Computed values

crystal  symmetry  case  method  remark  result
Mn$_6$ScGe$_6$  P6/mmm  Si-for-Ge substitution (Si$_{\mathrm{Ge}}$) (site 3 of 3), 1 of 18 replaced  DFT (PBEsol)  -  N(E) within ~0.4 eV of E$_F$ 0.596 states/eV per atom; DOS spin polarization near E$_F$ 13.69 %; total magnetic moment per cell 32.83 μ_B; highest spin magnetic moment among all atomic sites 1.973 μ_B
rock-salt ZrN  Fm-3m  -  HSE06 hybrid DFT  -  N(E) within ~0.4 eV of E$_F$ 0.264 states/eV per atom
ordered ZrTa$_{0.25}$Nb$_{0.75}$N$_2$  Amm2  neutral missing Nb atom (V$_{\mathrm{Nb}}$) (site 1 of 3), 32-atom host supercell  optPBE-vdW  -  N(E) within ~0.4 eV of E$_F$ 0.388 states/eV per atom
Al$_3$AgNiPt  P3m1  neutral missing Pt atom (V$_{\mathrm{Pt}}$), 24-atom host supercell  vdW-DF3-opt1  -  N(E) within ~0.4 eV of E$_F$ 0.370 states/eV per atom
PdNi2Si3  P4mm  -  HSE06 hybrid DFT  -  N(E) within ~0.4 eV of E$_F$ 0.231 states/eV per atom
Ni$_3$Rh$_3$Nb$_2$  Pmmm  neutral Ni-on-Rh antisite (Ni$_{\mathrm{Rh}}$) (site 1 of 3), 32-atom host supercell  DFT (PBEsol)  -  N(E) within ~0.4 eV of E$_F$ 0.562 states/eV per atom
HfZr2NbN4  P2/m  O substituting for N (next to 2 Hf, 1 Nb and 3 Zr), 1 in 16  DFT (PBEsol)  -  N(E) within ~0.4 eV of E$_F$ 0.351 states/eV per atom
FeW$_3$B$_3$  Cmcm  Mo-for-W substitution (Mo$_{\mathrm{W}}$) (15-fold site), 1 of 18 replaced  r2SCAN+SOC  -  N(E) within ~0.4 eV of E$_F$ 0.493 states/eV per atom
Nb14WRh  Cmmm  neutral W-on-Nb antisite (site 3 of 6), 32-atom cell  DFT (PBEsol)  -  N(E) within ~0.4 eV of E$_F$ 1.009 states/eV per atom
L12 Ru$_3$Nb  Pm-3m  -  HISS  -  N(E) within ~0.4 eV of E$_F$ 0.824 states/eV per atom
Nb$_5$Ta$_2$Ti  I4/mmm  neutral Ti-on-Nb antisite (Ti$_{\mathrm{Nb}}$) (next to 8 Nb), 32-atom host supercell  r2SCAN meta-GGA  -  N(E) within ~0.4 eV of E$_F$ 1.491 states/eV per atom
Cu$_7$Ni$_5$  P3m1  -  BLYP  -  N(E) within ~0.4 eV of E$_F$ 0.887 states/eV per atom; DOS spin polarization near E$_F$ -37.61 %; highest spin magnetic moment among all atomic sites 0.482 μ_B
CuGePSe  R3m  As-for-Se substitution (As$_{\mathrm{Se}}$), 1 of 13 replaced  r2SCAN meta-GGA  -  N(E) within ~0.4 eV of E$_F$ 0.196 states/eV per atom
Al$_4$CuRu$_3$  P4/mmm  -  HSE06 hybrid DFT  -  N(E) within ~0.4 eV of E$_F$ 0.261 states/eV per atom
AlPtCa  Pbcm  -  DFT (PBEsol)  -  N(E) within ~0.4 eV of E$_F$ 0.450 states/eV per atom
Co$_3$Fe$_5$B$_4$  Amm2  -  N12  -  N(E) within ~0.4 eV of E$_F$ 0.915 states/eV per atom; DOS spin polarization near E$_F$ -25.18 %; highest spin magnetic moment among all atomic sites 1.769 μ_B
GaCuAu$_2$Sc$_4$  R-3m  -  r2SCAN meta-GGA  -  N(E) within ~0.4 eV of E$_F$ 0.671 states/eV per atom
MnNiSe3  R-3  -  PBEsol+SOC  not the ground state  N(E) within ~0.4 eV of E$_F$ 0.775 states/eV per atom; highest spin magnetic moment among all atomic sites 2.423 μ_B; maximum absolute site-resolved orbital moment m$_{orb}$ 0.055 μ_B
famatinite Cu$_3$SbS$_4$  I-42m  N-for-S substitution (N$_{\mathrm{S}}$), x_N = 12.5%  r2SCAN+SOC  -  N(E) within ~0.4 eV of E$_F$ 0.400 states/eV per atom
hexagonal YSi$_2$  -  As-for-Si substitution (As$_{\mathrm{Si}}$), x_As = 6.25%  DFT (PBEsol)  -  N(E) within ~0.4 eV of E$_F$ 0.500 states/eV per atom
Pd$_2$Ge  I4/mmm  neutral Pd-on-Ge antisite (Pd$_{\mathrm{Ge}}$), 24-atom host supercell  DFT-LDA  -  N(E) within ~0.4 eV of E$_F$ 0.384 states/eV per atom
In$_2$Pt$_2$Sr  P2$_1$/m  La-for-Sr substitution (La$_{\mathrm{Sr}}$), x_La = 12.5%  DFT (PBEsol)  -  N(E) within ~0.4 eV of E$_F$ 0.491 states/eV per atom
Ni$_7$MnMg$_4$  Cmm2  close dopant pair  DFT-LDA  -  N(E) within ~0.4 eV of E$_F$ 0.876 states/eV per atom; highest spin magnetic moment among all atomic sites 2.630 μ_B
GaRh$_2$Hf  I4/mmm  -  r2SCAN meta-GGA  -  N(E) within ~0.4 eV of E$_F$ 0.272 states/eV per atom
In$_6$Se$_3$S$_2$  C2/m  -  r2SCAN meta-GGA  -  N(E) within ~0.4 eV of E$_F$ 0.197 states/eV per atom
CsCl-type PbLi  -  Ag-for-Pb substitution (Ag$_{\mathrm{Pb}}$), 1 of 16 replaced  DFT (PBEsol)  -  N(E) within ~0.4 eV of E$_F$ 0.346 states/eV per atom
HfTi3VN5  R3m  -  optB88-vdW  -  N(E) within ~0.4 eV of E$_F$ 0.492 states/eV per atom
ordered Zr$_{0.25}$Ti$_{0.75}$PtSi  Pm  -  HSE06 hybrid DFT  -  N(E) within ~0.4 eV of E$_F$ 0.202 states/eV per atom
PtTe2  P-3m1  Fe substituting for Pt, 1 in 9  HSE12  -  N(E) within ~0.4 eV of E$_F$ 0.161 states/eV per atom
Zr$_2$N$_2$Te  P-3m1  neutral Te-on-Zr antisite (Te$_{\mathrm{Zr}}$), 30-atom host supercell  DFT-LDA  -  N(E) within ~0.4 eV of E$_F$ 0.131 states/eV per atom
Sn$_2$Cu$_5$Sc  P4/mmm  Nb-for-Sc substitution (Nb$_{\mathrm{Sc}}$), 1 of 4 replaced  vdW-DF2  -  N(E) within ~0.4 eV of E$_F$ 0.306 states/eV per atom
PdTa$_3$  Pm-3n  -  vdW-DF-cx  -  N(E) within ~0.4 eV of E$_F$ 1.014 states/eV per atom